Simulation summary

PBEsol gives a sheet of Ni2PClBr2 (+3% uniaxial strain in its plane, at right angles to a shortest lattice vector) (remark: doubtful) a strain energy Es of 3.730 meV per atom.

MACE-MPA-0+D3(BJ) (machine-learned potential) gives cubic La2Si2O7 in Fd-3m (-0.8% strain applied along the [001] axis) a strain energy Es of 0.566 meV per atom and an axial stress under uniaxial loading (tensile positive) of -2.017 GPa.

PW91 predicts that rhombohedral NiAgAl2 intermetallic in R3m (under biaxial strain of -1.5% in the (0001) plane) (remark: doubtful) has a strain energy Es of 4.246 meV per atom.

LDA gives monoclinic ordered Si0.5Ge0.5 in Cm (-3% strain applied along the [100] axis) a strain energy Es of 8.619 meV per atom and an axial stress under uniaxial loading (tensile positive) of -4.317 GPa.

RPBE+SOC gives cubic GeSb in Fm-3m ((001) in-plane biaxial strain of +3%, no out-of-plane cell relaxation) (remark: doubtful: it includes the strain energy of another functional's geometry) a strain energy Es of 5.929 meV per atom.

SevenNet-0 (machine-learned potential) predicts that BaCuRuAs2 in I-4m2 (+3% uniaxial strain along [001]) has a strain energy Es of 1.718 meV per atom and an axial stress under uniaxial loading (tensile positive) of 0.892 GPa.

r2SCAN predicts that orthorhombic niobium molybdenum selenide (Nb3MoSe8) in Pmm2 (under biaxial strain of +1.5% in the (010) plane) (remark: doubtful: it includes the strain energy of another functional's geometry) has a strain energy Es of -2.754 meV per atom.

WC gives rhombohedral ordered Mg0.5Zn0.5O in R3m ((0001) in-plane biaxial strain of +1.5%, no out-of-plane cell relaxation) a strain energy Es of 5.008 meV per atom and an average of the two in-plane principal stresses (tension taken as positive) of 4.229 GPa.

PBEsol predicts that monoclinic Ag2ZnC4N4S4 in C2/c (uniaxially strained by +1.5% along [100], zero transverse strain) has a strain energy Es of 0.391 meV per atom and an axial stress under uniaxial loading (tensile positive) of 0.580 GPa.

PBE predicts that a freestanding sheet of tin oxide (SnO) (εxx = +4%, other strain components zero, x ∥ shortest lattice vector) has a strain energy Es of 5.913 meV per atom and an in-plane uniaxial stress (+ tensile, − compressive) of 1.180 N/m.

PBE gives wurtzite CdO (under biaxial strain of +2% in the (11-20) plane) a strain energy Es of 3.687 meV per atom and an average of the two in-plane principal stresses (tension taken as positive) of 1.890 GPa.

PET-MAD-S 1.6 (machine-learned potential) gives orthorhombic PdAuSn8 intermetallic in C222 (-0.8% strain applied along the [010] axis) a strain energy Es of 0.232 meV per atom and an axial stress under uniaxial loading (tensile positive) of -0.366 GPa.

PET-OMAD-S (machine-learned potential) predicts that NiAuSn8 in C222 (+3% uniaxial strain along [001]) has a strain energy Es of 4.854 meV per atom and an axial stress under uniaxial loading (tensile positive) of 2.162 GPa.

PBEsol predicts that a sheet of Sb2SeTe2 (-0.8% biaxial strain in its plane) has a strain energy Es of 1.125 meV per atom and an average in-plane stress (tensile positive) of -0.707 N/m.

PET-OMat-S (machine-learned potential) gives rock-salt TaC in Fm-3m (-2% uniaxial strain along [111]) a strain energy Es of 4.869 meV per atom and an axial stress under uniaxial loading (tensile positive) of -7.006 GPa.

PET-OMAD-S (machine-learned potential) gives rhombohedral zinc tin oxide (ZnSnO3) in R3c (under biaxial strain of -2.4% in the (0001) plane) a strain energy Es of 13.42 meV per atom and an average of the two in-plane principal stresses (tension taken as positive) of -7.967 GPa.